| formula | symmetry | method | net spin moment [μ_B/atom] |
|---|---|---|---|
| MnAgAl₂ | #123 | r2SCAN | 0.00 |